First-principles data

When cubic Ag₂O in Pn3̄m is calculated with DFT-PBE, the density is 6.907 g/cm³, the average nearest-neighbor distance ⟨dNN⟩ is 2.084 Å, the lattice parameter a is 4.812 Å and the ⟨d⟩ from the Ag site to its 2 NNs is 2.084 Å. Experimentally, it has a density of 7.143 g/cm³ and a = 4.736 Å (cubic).
We ran DFT-PBE on ordered Ga₀.₇₅Al₀.₂₅N in Pm (under biaxial strain of -3% in the (001) plane) and found that its cell volume per atom is 11.0 Å3/atom.
When TiSi₃O₈ in P2/m is calculated with PET-OMAD-S (machine-learned potential), the cell volume per atom is 8.5 Å3/atom.
When BaReH₉ in P6₃/mmc (lattice fixed to that of SrReH₉) is calculated with DFT-PBE, the lowest ω_opt(Γ) (< 0 if imaginary) is 74.16 cm⁻¹ and the one-third of the trace of the high-frequency dielectric tensor is 4.126.
We ran DFT-PBEsol on zinc-blende Si₀.₅Ge₀.₅ (under biaxial strain of +1.5% in the (001) plane) and found that its energy difference ΔE with respect to the unstrained lattice is 4.349 meV per atom and its avg. in-plane stress (+ = tension) is 2.124 GPa.
When TaW₃Mo₂ in Cm (-2% uniaxial strain parallel to [010]) is calculated with DFT-PBEsol, the cell volume per atom is 15.7 Å3/atom.
When WVO₄ in P2₁/c (moments aligned ferromagnetically) is calculated with DFT-PBE, the N(E) within ~0.4 eV of EF is 0.560 states/eV per atom, the degree of spin polarisation around EF is 26.99 % and the maximum local spin moment is 1.467 μB.
We ran DFT-PBEsol on In₂GaP₃ in Imm2 and found that its largest In–ligand distance in the first coordination shell is 2.542 Å.
When Pt₆GaAs in P4/mmm is calculated with PW91, the theoretical band gap Eg is 0.00 eV.
We ran DFT-PBE on a two-dimensional (2D) nanosheet of RuFeCSe and found that its magnetic moment per atom is 0.32 μ_B/atom.
We ran DFT-PBEsol on ordered YSc₀.₅Al₀.₅N₂ in R3m and found that its ΔHf is -1.66 eV per atom.
We ran PET-OMat-S (machine-learned potential) on Mg4STe3 in P-4m2 (+1.5% biaxial strain in the (001) plane) and found that its energy difference ΔE with respect to the unstrained lattice is 1.613 meV per atom and its avg. in-plane stress (+ = tension) is 0.550 GPa.
We ran GFN1-xTB (tight binding) on TaSi₄C₅ in R3m and found that its C33 is 381.8 GPa and its C44 is 69.48 GPa.
We ran SCAN on ordered WS₁.₂₅Se₀.₇₅ in Pm and found that its theoretical band gap Eg is 1.08 eV.
When Ti3AlN in Pm-3m (+1.5% uniaxial strain along [110]) is calculated with RPBE, the energy difference ΔE with respect to the unstrained lattice is 0.710 meV per atom and the uniaxial stress (+ tensile, − compressive) is 1.284 GPa.
When ordered Na₀.₅Li₀.₅S in P3m1 (under biaxial strain of -1.5% in the (0001) plane) is calculated with PET-OMat-S (machine-learned potential), the cell volume per atom is 19.2 Å3/atom.